Calculations on orthorhombic Pt5NiGe3 in #38 (at p = 9 GPa) with GGA-PBEsol yield a D(E) averaged from about 0.2 eV below to about 0.2 eV above EF of 0.253 states/eV per atom.

With revTPSS, we obtain for hexagonal NbMoIr6 in #187 (+0.8% [1-100] uniaxial strain) (remark: doubtful: the average over energy may be far from the value at the Fermi level itself, and can even change the other way) a D(E) averaged from about 0.2 eV below to about 0.2 eV above EF of 0.489 states/eV per atom.